bare W(110), N atom (bonded to 2 C and Hf, and to W of the surface; one of 3 alike) of intact adsorbed HfCp(NMe2)3, coverage 0.88 per nm² / RPBE ΔSCF on r2SCAN+rVV10 geometries (remark: its lab check passed, but had no case like this) / BE(N 1s) relative to the Fermi edge with single-line experimental calibration 398.91 eV
Mo(110) surface with a 1/2 ML (2×1) oxygen overlayer in threefold sites, N atom (bonded to 2 C, and to 2 Mo of the surface) of intact adsorbed pyridine, surface coverage 0.89 nm⁻² / RPBE ΔSCF on r2SCAN+rVV10 geometries (remark: its lab check passed, but had no case like this) / BE(N 1s) relative to the Fermi edge with single-line experimental calibration 399.21 eV
TiN(111) with a mixed O/OH termination (O:OH = 2:1) filling all sites of the next N layer, N atom (bonded to O, and to 3 Ti of the surface) of intact adsorbed NO, surface coverage 1.08 nm⁻² / RPBE ΔSCF on r2SCAN+rVV10 geometries (remark: its lab check passed, but had no case like this; an idealized termination; a bond of the surface opens) / BE(N 1s) relative to the Fermi edge with single-line experimental calibration 397.55 eV / XPS chemical shift of N 1s from the substrate component 0.34 eV
hydroxylated monoclinic ZrO₂ (-111) facet with 4.5 μ-OH groups per nm², N atom (in C4H13N2OZr; bonded to 2 C and Zr) of the adsorbed product of the step O-Zr(NMe2)3* + H2O → O-Zr(NMe2)2(OH)* + HNMe2 (earlier: Zr(NMe2)4 binds at O-H and loses NMe2 as HNMe2), surface coverage 0.75 nm⁻² / HSE06 ΔSCF on r2SCAN+rVV10 geometries (remark: its lab check passed, but had no case like this; the product may have lower forms) / N 1s BE (vs. E_vac of the adsorbate-free surface, one-point calibration to experiment) 402.40 eV
(101) surface of α-cristobalite SiO₂ with a single-silanol density of 4.9 nm⁻², N atom (in C2H8NSi; bonded to 2 C and Si; accepting an H bond from O) of the adsorbed product of the step O-SiH(NMe2)2* → O-SiH2(NMe2)* + MeN=CH2 (earlier: SiH(NMe2)3 binds at O-H and loses NMe2 as HNMe2), surface coverage 0.61 nm⁻² / r2SCAN ΔSCF on r2SCAN+rVV10 geometries (remark: its lab check passed, but had no case like this; the product may have lower forms) / N 1s BE (vs. E_vac of the adsorbate-free surface, one-point calibration to experiment) 404.81 eV
bare Rh(111) surface, N atom (bonded to 2 C and Ta; one of 2 alike) of intact adsorbed Ta(NMe2)5, surface coverage 1.01 nm⁻² / r2SCAN ΔSCF on r2SCAN+rVV10 geometries (remark: its lab check passed, but had no case like this; at best metastable, as a reacted form is lower; the hole is probably overscreened in this small cell; a charge-transfer final state, so the main line may lie higher) / BE(N 1s) relative to the Fermi edge with single-line experimental calibration 397.83 eV
Si(100)-(2×1), with one H on each dimer atom, N atom (in C9H17HfN2; bonded to 2 C and Hf; one of 2 alike) of the adsorbed product of the step Si-H* + HfCp(NMe2)3 → Si-Hf(C5H5)(NMe2)2* + HNMe2, coverage 0.85 per nm² / HSE06 ΔSCF on r2SCAN+rVV10 geometries (remark: its lab check passed, but had no case like this; the product may have lower forms) / N 1s BE (vs. E_vac of the adsorbate-free surface, one-point calibration to experiment) 402.77 eV
amorphous HfO₂ with a surface fluorine density of 6.7 nm⁻², N atom (bonded to 2 C, and to Hf of the surface) of intact adsorbed pyridine, surface coverage 0.84 nm⁻² / r2SCAN ΔSCF on r2SCAN+rVV10 geometries (remark: its lab check passed, but had no case like this; one small patch, and a learned potential made the glass; the surface is metastable, as it has a lower form) / N 1s BE (vs. E_vac of the adsorbate-free surface, one-point calibration to experiment) 405.43 eV
bare CoSi₂(111) slab whose topmost trilayer is Si–Co–Si, N atom (bonded to H and 2 C, and to Si of the surface) of intact adsorbed HNMe2, surface coverage 0.91 nm⁻² / r2SCAN ΔSCF on r2SCAN+rVV10 geometries (remark: its lab check passed, but had no case like this) / BE(N 1s) relative to the Fermi edge with single-line experimental calibration 400.74 eV
adsorbate-free β-Si₃N₄(0001), surface N atom (bonded to 3 Si, and to Zn of the adsorbate; 1.7 Å below the adsorbate-free surface's top heavy atom) beside reacted ZnEt2 (split into C2H5Zn (on N and Si) and C2H5 (on Si)), surface coverage 0.67 nm⁻² / HSE06 ΔSCF on r2SCAN+rVV10 geometries (remark: its lab check passed, but had no case like this; the surface is metastable, as it has a lower form; other products may be lower) / N 1s BE (vs. E_vac of the adsorbate-free surface, one-point calibration to experiment) 402.80 eV / XPS chemical shift of N 1s from the substrate component 0.14 eV
clean, distorted cubic TaN(100) surface, surface N atom (bonded to 4 Ta, and to C of the adsorbate; 0.3 Å above the adsorbate-free surface's top heavy atom) beside intact adsorbed acetic acid, surface coverage 0.65 nm⁻² / PBEsol ΔSCF on r2SCAN+rVV10 geometries (remark: its lab check passed, but had no case like this; the thin slab distorts; the surface is metastable, as it has a lower form; the slab is probably too thin, so it may be 0.4 eV off; at best metastable, as a reacted form is lower) / BE(N 1s) relative to the Fermi edge with single-line experimental calibration 398.67 eV / XPS chemical shift of N 1s from the substrate component 0.03 eV
OH-terminated anatase TiO₂(001) (4.7 terminal OH nm⁻²), N atom (in C8H25HfN4; bonded to 2 C and Hf; one of 2 alike) of reacted Hf(NMe2)4 (turned into C8H25HfN4 (with H from the slab, on O and Ti)), surface coverage 0.78 nm⁻² / PBEsol ΔSCF on r2SCAN+rVV10 geometries (remark: its lab check passed, but had no case like this; the real surface's full reconstruction is left out; other products may be lower) / N 1s BE (vs. E_vac of the adsorbate-free surface, one-point calibration to experiment) 403.11 eV
clean α-Al₂O₃(0001) surface, N atom (bonded to 2 N, and to Al of the surface) of intact adsorbed benzotriazole, surface coverage 0.73 nm⁻² / HSE06 ΔSCF on r2SCAN+rVV10 geometries (remark: its lab check passed, but had no case like this) / N 1s BE (vs. E_vac of the adsorbate-free surface, one-point calibration to experiment) 406.43 eV
AlN(10-10), with one NH2 on each top Al and one H on each top N, surface N atom (bonded to 2 H and Al, and to Si of the adsorbate; 0.1 Å above the adsorbate-free surface's top heavy atom) beside the adsorbed product of the step N-H* + SiH2Cl2 → N-SiH2Cl* + HCl, coverage 1.08 per nm² / PBEsol ΔSCF on r2SCAN+rVV10 geometries (remark: its lab check passed, but had no case like this; the product may have lower forms) / N 1s BE (vs. E_vac of the adsorbate-free surface, one-point calibration to experiment) 403.24 eV / XPS chemical shift of N 1s from the substrate component 2.30 eV
(10-10)-oriented GaN whose outermost Ga atoms each carry one NH₂ and whose outermost N atoms each carry one H, surface N atom (bonded to 2 H and Ga; accepting 2 H bonds from N, donating an H bond to N; level with the surface's top heavy atom; one of 6 alike) / r2SCAN ΔSCF on r2SCAN+rVV10 geometries (remark: its lab check passed, but had no case like this) / nitrogen 1s ionisation energy referred to the vacuum level and calibrated against one measured line 401.96 eV / XPS chemical shift of N 1s from the substrate component 0.88 eV / N 1s CLS in the initial-state approximation, relative to the substrate peak -0.54 eV / screening component of the substrate-referenced nitrogen 1s binding-energy shift 1.42 eV
amorphous HfO2 between TiN(001) electrodes with 5.2 more O per nm², N atom (bonded to 5 Ti at 2.12 to 2.18 Å and 1 La at 2.98 Å; bonded to the added La; in the electrode's outer plane) at La on Hf's site (2.9 Å into the amorphous HfO2 from the electrode's outer plane) in a stack / PBEsol ΔSCF on r2SCAN geometries (remark: atoms' shifts narrowly missed their lab check; one small model of the interface; the stack has a lower, rebuilt form; includes a wider rearrangement of the stack; atoms move off their sites) / N 1s XPS peak position in binding energy (EF = 0, calibrated to one measured peak) 396.75 eV / N 1s BE shift vs. the mean BE inside the defect-free electrode -0.75 eV / initial-state contribution to the N 1s core-level shift relative to the mean line position inside the electrode without the defect -0.63 eV / final-state (FS) part of the nitrogen 1s photoemission shift from the average line inside the electrode before the defect is introduced -0.12 eV